First-principles data

We ran r2SCAN molecular dynamics on the recoil ejection of HF from the surface of rearranged form of amorphous HfO2 with F, then modified (added HF: 5.0 per nm²) (individual trajectory after a 1.587 eV surface-normal kick toward the vacuum on HF as a whole, linked to the slab by 1 F–Hf bond, its F located 2.49 Å below the uppermost atom, 1.19 nm² cell at 0 K) (remark: may be off, as the trajectory didn't conserve energy well; a learned potential made the glass) and found that its upward displacement of the HF after 136.3 fs is 3.52 Å and its upward displacement of the HF after 166.3 fs is 4.02 Å.